First-principles data

We ran HSE06 on neutral V(Ag) (site 6 of 7) in orthorhombic AuAg12Sn3 (Amm2) (32-atom supercell, referenced to the pure elements) (remark: doubtful: it includes the strain energy of another functional's geometry) and found that its formation energy is 0.7 eV.